First-principles data

We ran r²SCAN + dilute-defect thermodynamics on an aluminum self-interstitial in tetragonal Ru2Al3 in #139 (Al-Al dumbbell on the Al site, approximately along ⟨010⟩) (remark: not checked against measurements; uses lower magnetic states in which it wasn't relaxed) and found that its apparent defect formation energy at 300 °C, stoichiometric composition is 5.29 eV, its effective defect formation energy E_f,eff from the local Arrhenius slope of concentration at 300 °C, off-stoichiometric with 0.2 at.% excess Al is 4.55 eV and its effective defect formation energy E_f,eff from the local Arrhenius slope of concentration at 300 °C, off-stoichiometric with 0.2 at.% excess Ru is 6.03 eV.